ordered W₀.₅Mo₀.₅(100) (P4/nmm), 11.1 Å thick film
functional: MACE-MPA-0 (machine-learned potential)
surface energy: 3.04 J/m²